{"compound": "Ca2NiPtZn", "space_group": "Imm2, orthorhombic", "method": "r2SCAN meta-GGA", "unscreened plasma energy of free electrons [eV]": 4.83, "least unscreened plasma energy over polarisations [eV]": 4.06, "lowest plasmon [eV]": 7.55, "plasmonic quality −ε1/ε2 at 633 nm": 0.40, "sunlight absorbed by an opaque piece [%]": 42, "daylight through a 10 nm film [%]": 37}
{"compound": "LaRhGeO", "space_group": "P4/nmm, tetragonal", "method": "r2SCAN meta-GGA", "states at the Fermi level per eV per atom of its element (La 5d)": 0.12, "states at the Fermi level per eV per atom of its element (La 4f)": 0.032, "states at the Fermi level per eV per atom of its element (Rh 4d)": 0.35, "states at the Fermi level per eV per atom of its element (Ge 4s)": 0.045, "states at the Fermi level per eV per atom of its element (Ge 4p)": 0.37, "states at the Fermi level per eV per atom of its element (O 2p)": 0.041}
{"compound": "AgAu3Zn6", "space_group": "P21/m, monoclinic", "method": "r2SCAN meta-GGA", "states at the Fermi level per eV per atom of its element (Ag 4d)": 0.040, "states at the Fermi level per eV per atom of its element (Au 5d)": 0.061, "states at the Fermi level per eV per atom of its element (Zn 3d)": 0.005}
{"compound": "Ca2CuScO3Se", "space_group": "P4/nmm, tetragonal", "method": "r²SCAN shifted to the HSE06 gap", "calculated onset above band gap [eV]": 0.05, "onset of direct absorption at 10 per μm [eV]": 3.88, "direct absorption at 589 nm [per μm]": 0.00, "efficiency of an ideal solar cell 0.5 μm thick by direct absorption [%]": 9.1}
{"compound": "beta-Mn3Al9Si", "method": "r2SCAN meta-GGA", "mean spins with what they induce (Mn) [μB]": 1.77}
{"compound": "Ba7Cu3H17", "space_group": "P31c, trigonal", "method": "r2SCAN meta-GGA", "formation energy [eV per atom]": -0.52}
{"compound": "Ca2Au2Al", "space_group": "C2/c", "method": "r2SCAN meta-GGA", "reflectance (450 nm) [%]": 66, "reflectance (550 nm) [%]": 69, "reflectance (633 nm) [%]": 71, "reflectance (650 nm) [%]": 71}
{"compound": "La4IrPd2", "space_group": "C2/m, monoclinic", "method": "r2SCAN meta-GGA", "elastic constant (C46) [GPa]": -0.9}